Computed values

CuAsSe4 (C2/m), sheared by +3.6% between the [100] and [010] axes; r²SCAN; calculated bandgap 0.00 eV
MnPt4Pd3 (I4/mmm); GGA-PBEsol; a-axis length 3.869 Å; unit-cell parameter c 15.56 Å; mass density 16.46 g cm⁻³; average nearest-neighbor distance 2.718 Å
BaRhSeO6 (P312); MACE-MPA-0 (machine-learned potential); average volume per atom 14.9 Å³/atom
CH4N2Se (P4/nmm), pressurized to 0.5 GPa; LDA; calculated minimum direct band gap 3.509 eV
MnZnF4 (Pnc2); r²SCAN+rVV10 (remark: not the ground state); average volume per atom 11.9 Å³/atom
ordered Mg0.5Zn0.5O (C2/m), under biaxial strain of -1.5% in the (001) plane; r²SCAN; conduction-band effective mass 0.31 m0
Ba2IrO6 (Fm-3m); MACE-MPA-0 (machine-learned potential) (remark: without LO-TO splitting); highest optical phonon frequency at Γ 688 cm⁻¹
SrLaF5 (P4/mmm); GGA-PBEsol (remark: doubtful); conduction-band effective mass 8.64 m0
HgScAu (Cmcm); r²SCAN; electronic DOS in a window of about ±0.4 eV centered on the Fermi energy 0.520 states/eV per atom; energy difference ΔE with respect to the P-62m phase -29.74 meV/atom
Mn2Fe3Ga4 (P-3m1), pressurized to 12 GPa; r²SCAN; average volume per atom 12.2 Å³/atom
SrCd2As2 (P-3m1), under uniaxial strain of +1.6% in the [0001] direction, other dimensions fixed; r²SCAN; average nearest-neighbor distance 2.829 Å; shortest bond length from Sr to its first coordination sphere 3.217 Å; longest Sr–X distance (X = first-shell neighbor) 3.217 Å
MnIrCoPb (F-43m), constrained to the MnIrCoGe lattice; HSE12s; calculated bandgap 0.00 eV